## ordered Cd₀.₈Hg₀.₂Te (I4̄m2)
DFT (PBEsol) results
bulk modulus: 41 GPa

## AsCNbTi (112̄0) (P3̄m1), thickness t = 6.5 Å
r2SCAN meta-GGA results
surface energy: 2.29 J/m²

## Ge₂Sn (001) (C2/m), d_slab = 8.2 Å, hydrogen termination
r2SCAN+rVV10 results
calculated band gap: 0.63 eV

## tungsten diboride (112̄0) (R3̄m), thickness t = 7.5 Å
DFT (PBEsol) results
surface energy: 3.32 J/m²

## O₄WZr (I4₁/amd), neutral zirconium interstitial, 24-site supercell
DFT (PBEsol) results
remark: doubtful: a label or description may not fit the structure that was computed
density of states within about 0.4 eV of the Fermi level: 0.423 states/eV per atom

## GeLaZr (P4/nmm), neutral antisite zirconium on the lanthanum sublattice, pure-element reservoirs, 24-atom supercell
SCAN+rVV10 results
remark: doubtful: it includes the strain energy of another functional's geometry
defect formation energy: 0.64 eV

## Ga3AlP2Sb2 (P3m1), neutral Sb vacancy (next to 3 Al and 1 Ga), 32-atom cell
r2SCAN+rVV10+SOC results
density of states within about 0.4 eV of the Fermi level: 0.126 states/eV per atom

## CaNb₂O₈Ta (Cm)
MACE-MPA-0 (machine-learned potential) results
energy of formation: -2.89 eV per atom

## AuBiSe₃Sr (010) (P2₁/m), thickness t = 12.2 Å
r2SCAN meta-GGA results
mean distance to the nearest neighbour: 2.692 Å
distance between the film's outermost nuclei: 11.56 Å
shortest distance between two atoms: 2.458 Å

## GePdSe₃ (C2/m), silicon atom occupying a germanium lattice site, 1-in-6 replacement
rVV10 results
substitution energy: -0.41 eV

## C₃NSc₈ (R3̄m), neutral vacant nitrogen site, pure-element reservoirs, 48-atom supercell
r2SCAN+D3(BJ)-ATM results
defect formation energy: 4.70 eV

## HfNbTe₄ (P3̄m1), tantalum atom occupying a niobium lattice site, 1-in-4 replacement
rev-vdW-DF2 results
remark: doubtful: it includes the strain energy of another functional's geometry
substitution energy: 0.33 eV

## Cu₄MgPt (F4̄3m), neutral vacant copper site, 24-site supercell
BEEF-vdW results
density of states within about 0.4 eV of the Fermi level: 0.354 states/eV per atom

## B₃Ir₂ (P6₃/mmc)
DFT-LDA results
remark: doubtful: it includes the strain energy of another functional's geometry
energy of formation: -0.13 eV per atom

## CuGdOSe (100) (P4/nmm), thickness t = 7.8 Å
HSE06 hybrid DFT results
net moment: 1.75 μB per atom

## perovskite strontium ferrate(IV), neutral vacant oxygen site, pure-element reservoirs, 35-atom supercell
r2SCAN meta-GGA results
defect formation energy: 1.59 eV